Formula & Symmetry & System & Method & Result \\
\hline
Sc2PdCu & Fm-3m & - & r²SCAN+rVV10 & DOS within ~0.4 eV of EF 0.658 states/eV per atom \\
HfMn4Al intermetallic & F-43m & neutral Mn vacancy defect, 24-atom cell & DFT (PBEsol) & DOS within ~0.4 eV of EF 1.203 states/eV per atom \\
Cu9Zn2Ge & P4/mmm & Cd substituting for Zn, 1 in 8 & r²SCAN+D3(BJ)-ATM & DOS within ~0.4 eV of EF 0.275 states/eV per atom \\
In6Au2AgNi3Pd3 & R3 & - & r2SCAN meta-GGA & calculated density 10.37 g/cc; mean nearest-neighbour distance 2.646 Å; lattice parameter along the a axis 7.562 Å; cell parameter along the c axis 16.36 Å; mean separation ⟨d⟩ between gold and its 11 closest neighbors 2.869 Å; mean separation ⟨d⟩ between silver and its 11 closest neighbors 2.871 Å \\